Ta$_6$GaSi (space group P-6m2, #187) by DFT-r2SCAN (remark: doubtful: two programs disagree under PBEsol) → 589 nm extinction coefficient 3.526
W$_3$CrO$_{12}$ (space group I4mm, #107), lattice fixed to that of W$_3$MoO$_{12}$ by DFT-r2SCAN (remark: doubtful) → 589 nm extinction coefficient 1.162
Ru$_6$CoAu (space group Pm-3, #200) by DFT-r2SCAN (remark: doubtful: two programs disagree under PBEsol) → 589 nm extinction coefficient 4.518
CuF$_3$ (space group C2/m, #12), [010]–[001] shear strain: +4.5% by HSE06+D3(BJ) → 589 nm extinction coefficient 0.000